Crystal; System; Functional; Remark; Result
CH3C(C)C(CH)CH3(ads) → CH3C(C)CCH3(ads) + CH(ads) on Ru(0001); -; rev-vdW-DF2; this method missed its lab check; forward barrier Ea,fwd, referenced to the adsorbed reactant 0.79 eV
decomposition of surface-bound MoOBr2 to surface-bound MoBr2 and oxygen adatom on Mo(110); -; RPBE//rev-vdW-DF2; "the saddle has no imaginary mode on a rigid slab; the barrier may be too low, as DFT didn't follow the whole path; the top lies below the separated reactants or products"; forward barrier Ea,fwd, referenced to the adsorbed reactant -0.01 eV
the reaction Rh(acac)3* → Rh(acac)2* + acac* on Rh(111) precovered with 5.1 O per nm²; 1.57 nm² cell, acac: acetylacetonate; optB88-vdW//rev-vdW-DF2; "the same calculation in rev-vdW-DF2 missed its lab check on clean surfaces' barriers; DFT didn't follow the whole path"; forward barrier Ea,fwd, referenced to the adsorbed reactant 1.07 eV
decomposition of surface-bound CH3CHC to surface-bound CH2CHC and hydrogen adatom on Ir(111); -; RPBE//rev-vdW-DF2; -; forward barrier Ea,fwd, referenced to the adsorbed reactant 0.97 eV
decomposition of adsorbed Al(CH2CHCH2)(CH3)2 to adsorbed Al(CH3)2 and adsorbed CH2CHCH2 on Al/Ir-terminated IrAl(110); -; RPBE//rev-vdW-DF2; -; "forward barrier Ea,fwd, referenced to the adsorbed reactant 0.51 eV; ETS relative to the gas-phase reactant -0.80 eV"
the reaction CH2CH* → C2H2* + H* on Al-terminated Al3Ti(110); -; rev-vdW-DF2; this method missed its lab check; forward barrier Ea,fwd, referenced to the adsorbed reactant 0.61 eV
*Al(C2H5)F2 → *AlF2 + *C2H5 on the Al-terminated (110) facet of Al3Ta; -; RPBE//rev-vdW-DF2; -; "forward barrier Ea,fwd, referenced to the adsorbed reactant 0.91 eV; ETS relative to the gas-phase reactant -0.45 eV"
reaction Mo(N(CH3)2)2* → Mo(CH3NCH2)(N(CH3)2)* + H* on Si-terminated tetragonal MoSi2(112); -; RPBE//rev-vdW-DF2; the barrier may be too low, as DFT didn't follow the whole path; forward barrier Ea,fwd, referenced to the adsorbed reactant 0.79 eV